First-principles data

Nb2FeS6 (space group Cm), -1.6% uniaxial strain along [010]
functional: HSE06+D3
calculated direct band gap: 1.880 eV
strain-induced change in total energy: 2.339 meV atom⁻¹
σ_uniaxial (tensile > 0): -2.456 GPa

ScGa3Al3N7 (space group Cm), -4.5% uniaxial strain along [010]
functional: MACE-MPA-0 (machine-learned potential)
cell volume per atom: 11.3 Å³/atom

Li4CoSn2S7 (space group C2)
functional: WC
largest on-site spin moment: 2.296 μ_B

Hf4NbSe5Te5 (space group P3m1)
functional: r2SCAN-L
density of states within about 0.4 eV of the Fermi energy: 0.303 states/eV per atom

Ga3Pu (space group Pm-3m)
functional: DFT (r2SCAN)
formation energy: -0.47 eV per atom

COS (space group R3m), at 3 GPa
functional: optB88-vdW
calculated energy gap: 4.05 eV

AgCs5O2Te (space group P4/mmm)
functional: MACE-MPA-0 (machine-learned potential)
cell volume per atom: 40.2 Å³/atom

PtCdBa (space group P4/nmm)
functional: hybrid DFT (HSE06)
remark: doubtful: it includes the strain energy of another functional's geometry
formation energy: -0.62 eV per atom

G-phase Al12Mn, +1.5% biaxial strain in the (001) plane
functional: WC
density of states within about 0.4 eV of the Fermi energy: 0.310 states/eV per atom

AgCa2SbS4 (space group Imma), Imma order with 46% unlike pairs
functional: DFT (PBEsol)
cell volume per atom: 21.6 Å³/atom

C6H6Cl6FeO9Ru2 (space group P-1)
functional: r2SCAN+rVV10
largest on-site spin moment: 3.504 μ_B

InHg2AgSe4 (space group Ama2)
functional: PET-MAD-S 1.6 (machine-learned potential)
formation energy: -0.38 eV per atom

Al4Ga3As4Sb3 (space group R3m)
functional: DFT (r2SCAN)
cell parameter a: 4.155 Å
lattice constant c: 71.40 Å
density ρ: 4.584 g/cm³
average nearest-neighbor distance: 2.502 Å

In3CoSc3Ge2 (space group P-62m)
functional: DFT (r2SCAN)
formation energy: -0.54 eV per atom

Ti3Se4 (space group P63/m)
functional: DFT (PBEsol)
cell volume per atom: 20.8 Å³/atom

Sn2AgAuPd (space group P3m1)
functional: DFT (r2SCAN)
cell volume per atom: 20.7 Å³/atom